Calculated properties

| crystal | space group | system | experimental value | method | remark | result |
|---|---|---|---|---|---|---|
| Ti6Ga2N | P4/mmm | - | - | AM05 | - | average DOS within approximately ±0.4 eV of the Fermi level 1.086 states/eV per atom |
| Co3Ru3W2 | P-6m2 | - | - | mBEEF | - | average DOS within approximately ±0.4 eV of the Fermi level 0.757 states/eV per atom |
| Bi2GeTeY4 | P2/m | neutral Bi on the Te site (Bi(Te)), 32 atoms per supercell, pure elements as reference | - | r²SCAN | - | formation energy 1.4 eV |
| Hf2CoNi3Si4 | P-4m2 | - | - | GGA-PBEsol | - | C13 157.9 GPa; C33 309.9 GPa; C44 104.5 GPa; max. atomic spin moment m_s 0.320 μ_B; isotropic Poisson ratio (VRH) 0.300 |
| Ti2Ta4Nb | P-1 | - | - | GGA-PBEsol | - | incompressibility 172 GPa |
| AlCu2Ta(110) | P4mm | 4.0 Å thick film | - | HSE | - | work function 4.3 eV |
| melilite-type Ba2FeGe2O7 | - | - | - | HISS | - | calculated ε(lowest unoccupied) − ε(highest occupied) 3.374 eV; max. atomic spin moment m_s 3.498 μ_B |
| TaVGe | P4/nmm | (100) surface, 3.6 Å film | - | r²SCAN | - | E_surf 2.4 J m-2 |
| Pt5Rh3 | C2 | - | - | v2-sregTM | - | average DOS within approximately ±0.4 eV of the Fermi level 1.576 states/eV per atom |
| 2H-CuO2Y | - | Au substitutional on Cu (Au(Cu)), site fraction 1/8 | undoped CuO2Y (phase not stated): optical gap 3.5 eV | HSE | - | calculated widest band gap in the vicinity of the Fermi level 3.813 eV; calculated ε(lowest unoccupied) − ε(highest occupied) 3.813 eV |
| VTiTaC3 | P3m1 | neutral C vacancy (next to 3 Ta and 3 Ti), 24-atom cell | - | r²SCAN | - | average DOS within approximately ±0.4 eV of the Fermi level 0.386 states/eV per atom |
| InPt6Sc | P4/mmm | Ge substitutional on In (Ge(In)), site fraction 1/4 | - | GGA-PBEsol | - | average DOS within approximately ±0.4 eV of the Fermi level 0.571 states/eV per atom |
| Rh6Sc5Zr | C2/m | Ag substitutional on Rh (Ag(Rh)) (next to 6 Sc and 2 Zr), site fraction 1/18 | - | GGA-PBEsol | - | average DOS within approximately ±0.4 eV of the Fermi level 0.565 states/eV per atom |
| Al4Ga2Ti9 | Cm | - | - | PET-OMat-S (machine-learned potential) | - | S-wave velocity of the polycrystalline material 3.032 km s⁻¹; θ_D^el 398.2 K |
| AmCl3(0001) | P63/m | 6.2 Å thick film | - | r²SCAN | doubtful: it includes the strain energy of another functional's geometry | E_surf 0.4 J m-2 |
| As2In6N3P(10-10) | P31m | 11.5 Å thick film | - | N12 | doubtful: it includes the strain energy of another functional's geometry | E_surf 0.1 J m-2 |
| AlMgZr6 | P4/mmm | Mn substitutional on Mg (Mn(Mg)), site fraction 1/4 | - | BEEF-vdW | doubtful | total spin magnetic moment of the cell 3.865 μ_B |
| O2Sn | C2/m | - | O2Sn (P42/mnm): formation enthalpy -138 kcal/mol (298 K) | LAK | doubtful: it includes the strain energy of another functional's geometry | formation enthalpy -2.0 eV per atom |
| CdS6Te2Zn7 | Cm | neutral Li interstitial (Li(i)), calculated in a cell of 32 atoms | - | r²SCAN | - | calculated widest band gap in the vicinity of the Fermi level 1.254 eV; calculated ε(lowest unoccupied) − ε(highest occupied) 0.000 eV |
| Mn2Pd3 | I4/mmm | - | - | HSE | not the ground state | calculated bandgap 0.0 eV |
| Fe4Ni5Pd(110) | Pmmm | 8.2 Å thick film | - | DFT-LDA | - | work function 5.0 eV |
| CuMo(110) | P4/mmm | 9.0 Å thick film | - | r²SCAN | - | E_surf 2.6 J m-2 |
| Cu4Ge4Ta5(101) | I4/m | 3.4 Å thick film | - | PET-OMat-S (machine-learned potential) | - | E_surf 2.0 J m-2 |
| Cs2Se4TlV(100) | I-42m | 4.2 Å thick film | - | HSE | - | EA 2.9 eV |
| As4S3Sc8 | C2/m | - | - | WC | - | average DOS within approximately ±0.4 eV of the Fermi level 0.441 states/eV per atom |
| Cu4GaGe | Imma | Pt substituting for Cu (next to 7 Cu, 4 Ga and 1 Ge), 6.25% Pt | - | r²SCAN | doubtful: the cells may differ in a second way, such as a distortion that only some of them made, so their differences needn't come from the stated change | lattice parameter a 4.216 Å; lattice parameter b 15.74 Å; lattice parameter c 4.746 Å; doped-site bond distance d_avg, averaged over the 12 nearest neighbours 2.650 Å; volumetric strain based on volume per atom 2.014 % |
| N6Nb2TiZr3 | P1 | neutral O interstitial (O(i)), calculated in a cell of 24 atoms | - | BLYP | - | average DOS within approximately ±0.4 eV of the Fermi level 0.332 states/eV per atom |
| Al2Au2Sr | P4/nmm | - | - | GGA-PBEsol | - | average DOS within approximately ±0.4 eV of the Fermi level 0.473 states/eV per atom |
| Ba2Cu2Se5Th(010) | C2/m | 4.2 Å thick film | - | HSE | - | E_surf 0.5 J m-2 |
| Cs2H5N | Cm | - | - | r²SCAN | - | hole effective mass m_h* harmonically averaged over directions 1.284 m0; G_H 3.51 GPa; Hill-averaged Young's modulus 9.35 GPa; isotropic Poisson ratio (VRH) 0.331; v_L (polycrystal) 2.204 km s⁻¹; S-wave velocity of the polycrystalline material 1.107 km s⁻¹ |
| Pd2SbTe3 | P-3 | - | - | rev-vdW-DF2 | - | average DOS within approximately ±0.4 eV of the Fermi level 0.473 states/eV per atom |
| Au2Si2Th(100) | I4/mmm | 4.3 Å thick film | - | r²SCAN | - | work function 4.2 eV |